Calculated properties

compound & system & method & remark & result \\
\hline
In2O3 (Ia-3) with Sb on 3.12% of the In sites (9.5×10²⁰ cm⁻³) & periodic array of neutral dopants, site beside 6 O, at the undoped r2SCAN lattice, site symmetry -3 & DFT-r2SCAN & not checked against measurements; another form is close in energy, and other methods may prefer it & SOC correction to EF − EC in a rigid-band model of the pristine host at equal electron density -0.002 eV \\
3C-SiC:Sb (F-43m, 0.926% of Si sites, [Sb] = 4.5×10²⁰ cm⁻³) & neutral dopants in a periodic supercell, undoped r2SCAN lattice parameters & DFT-r2SCAN & not checked against measurements & SOC correction to EF − EC in a rigid-band model of the pristine host at equal electron density -0.001 eV \\
Si3Ge (P-4m2) with In on 1.04% of the Si sites (3.8×10²⁰ cm⁻³) & ordered alloy, periodic array of neutral dopants, site beside 2 Si and 2 Ge, at the undoped r2SCAN lattice, site symmetry mm2 & DFT-r2SCAN & not checked against measurements; another form is close in energy, and other methods may prefer it & change in the hole Fermi energy due to spin-orbit coupling (measured down from the valence band edge, rigid-band undoped host, same hole count) 0.036 eV \\
InAs (F-43m) with Zn on 3.7% of the In sites (6.6×10²⁰ cm⁻³) & periodic array of neutral dopants, at the undoped r2SCAN+rVV10 lattice & DFT-r2SCAN & not checked against measurements & change in the hole Fermi energy due to spin-orbit coupling (measured down from the valence band edge, rigid-band undoped host, same hole count) 0.097 eV \\
3C-SiC:Sb (F-43m, [Sb] = 1.5×10²¹ cm⁻³, 3.12% of Si sites) & neutral dopants in a periodic supercell, undoped r2SCAN lattice parameters & DFT-r2SCAN & not checked against measurements & SOC correction to EF − EC in a rigid-band model of the pristine host at equal electron density 0.000 eV \\